DFT results

| crystal | case | theory | remark | result |
|---|---|---|---|---|
| isolated neutral Mg–Au atom pair | lowest electronic state found, relative to the separated-atom limit | scalar-relativistic CCSD(T) | not checked against measurements | energy relative to the separated atoms at R = 2 Å -0.301 eV; energy relative to the separated atoms at R = 2.2 Å -1.348 eV |
| isolated neutral Al–Se atom pair | lowest electronic state found, relative to the separated-atom limit | scalar-relativistic r2SCAN | not checked against measurements; the basis may hold a barely bound electron too tightly | energy relative to the separated atoms at R = 0.6 Å 520.3 eV |
| isolated neutral P–Ge atom pair | lowest electronic state found, relative to the separated-atom limit | scalar-relativistic MP2 | not checked against measurements | energy relative to the separated atoms at R = 0.2 Å 9094.8 eV; energy relative to the separated atoms at R = 0.25 Å 5680.3 eV; energy relative to the separated atoms at R = 0.3 Å 3682.5 eV; energy relative to the separated atoms at R = 0.35 Å 2481.6 eV; energy relative to the separated atoms at R = 0.4 Å 1743.1 eV; energy relative to the separated atoms at R = 0.45 Å 1271.2 eV |
| isolated neutral Fe–Rh atom pair | lowest electronic state found, relative to the separated-atom limit | scalar-relativistic PBE0 | not checked against measurements | energy relative to the separated atoms at R = 0.6 Å 1004.3 eV; energy relative to the separated atoms at R = 0.7 Å 541.7 eV; energy relative to the separated atoms at R = 0.8 Å 305.8 eV; energy relative to the separated atoms at R = 0.9 Å 179.3 eV; energy relative to the separated atoms at R = 1 Å 106.8 eV; energy relative to the separated atoms at R = 1.1 Å 63.46 eV |
| an isolated pair of neutral B and Mg atoms | lowest electronic state found, relative to the separate atoms | scalar-relativistic Hartree-Fock | not checked against measurements | energy relative to the separated atoms at R = 0.3 Å 694.6 eV; energy relative to the separated atoms at R = 0.35 Å 499.3 eV; energy relative to the separated atoms at R = 0.4 Å 362.6 eV; energy relative to the separated atoms at R = 0.45 Å 266.2 eV; energy relative to the separated atoms at R = 0.5 Å 198.0 eV; energy relative to the separated atoms at R = 0.6 Å 114.6 eV |
| isolated neutral In–La atom pair | lowest electronic state found, relative to the separated-atom limit | scalar-relativistic CCSD(T) | not checked against measurements | energy relative to the separated atoms at R = 1.6 Å 30.60 eV; energy relative to the separated atoms at R = 1.8 Å 14.56 eV; energy relative to the separated atoms at R = 2 Å 6.462 eV; energy relative to the separated atoms at R = 2.2 Å 2.414 eV; energy relative to the separated atoms at R = 2.4 Å 0.482 eV; energy relative to the separated atoms at R = 2.6 Å -0.528 eV |
| isolated neutral O–Na atom pair | lowest electronic state found, relative to the separated-atom limit | scalar-relativistic Hartree-Fock | not checked against measurements | energy relative to the separated atoms at R = 0.07 Å 11408.3 eV; energy relative to the separated atoms at R = 0.1 Å 6772.5 eV; energy relative to the separated atoms at R = 0.125 Å 4750.3 eV; energy relative to the separated atoms at R = 0.15 Å 3501.3 eV; energy relative to the separated atoms at R = 0.2 Å 2119.0 eV; energy relative to the separated atoms at R = 0.25 Å 1392.1 eV |
| an isolated pair of neutral S and In atoms | lowest electronic state found, relative to the separate atoms | scalar-relativistic MP2 | not checked against measurements | energy relative to the separated atoms at R = 0.7 Å 509.2 eV; energy relative to the separated atoms at R = 0.8 Å 303.7 eV; energy relative to the separated atoms at R = 0.9 Å 185.3 eV; energy relative to the separated atoms at R = 1 Å 116.8 eV; energy relative to the separated atoms at R = 1.1 Å 75.58 eV; energy relative to the separated atoms at R = 1.2 Å 49.39 eV |
| isolated neutral In–Lu atom pair | lowest electronic state found, relative to the separated-atom limit | scalar-relativistic PBE0 | not checked against measurements | energy relative to the separated atoms at R = 1.5 Å 33.69 eV; energy relative to the separated atoms at R = 1.6 Å 22.95 eV; energy relative to the separated atoms at R = 1.8 Å 10.63 eV; energy relative to the separated atoms at R = 2 Å 4.454 eV; energy relative to the separated atoms at R = 2.2 Å 1.245 eV; energy relative to the separated atoms at R = 2.4 Å -0.413 eV |
| isolated neutral F–Fe atom pair | lowest electronic state found, relative to the separated-atom limit | scalar-relativistic MP2 | not checked against measurements | energy relative to the separated atoms at R = 0.4 Å 941.4 eV; energy relative to the separated atoms at R = 0.45 Å 652.1 eV; energy relative to the separated atoms at R = 0.5 Å 458.1 eV; energy relative to the separated atoms at R = 0.6 Å 238.4 eV; energy relative to the separated atoms at R = 0.7 Å 133.5 eV; energy relative to the separated atoms at R = 0.8 Å 79.05 eV |
| isolated neutral Ge–Kr atom pair | lowest electronic state found, relative to the separated-atom limit | scalar-relativistic CCSD(T) | not checked against measurements | energy relative to the separated atoms at R = 2.4 Å 0.631 eV; energy relative to the separated atoms at R = 2.6 Å 0.240 eV; energy relative to the separated atoms at R = 2.8 Å 0.059 eV |
| isolated neutral Na–W atom pair | lowest electronic state found, relative to the separated-atom limit | scalar-relativistic ωB97M-V | not checked against measurements | energy relative to the separated atoms at R = 0.6 Å 644.8 eV; energy relative to the separated atoms at R = 0.7 Å 368.9 eV; energy relative to the separated atoms at R = 0.8 Å 224.5 eV |